According to BSE on r²SCAN, orthorhombic Be2NOF5 (No. 19) (element: O) has a BSE depth of the lowest-energy O K-edge XAS peak below the CBM of 7.8 eV and an O K-edge linear dichroism of 9.99 Mb.